Computed values

Formula & Case & Method & Remark & EB(F 1s) minus mean EB of the 3 F bonded to Cl in gaseous ClF3 [eV] \\
\hline
fluorine-terminated m-HfO2(001) with a bridging F density of 7.6 nm⁻² & F atom (in ClF2; bonded to Cl; F-Cl 1.65 Å) of reacted ClF3 (split into ClF2 (on O) and F (on Hf)), at a coverage of 0.95/nm² & PBEsol ΔSCF on r2SCAN+rVV10 geometries & not checked against measurements; one of several forms of this termination; the surface is metastable, as it has a lower form; other products may be lower; less sure, as electrons probably drifted into a level that the hole pulls down & -0.81 \\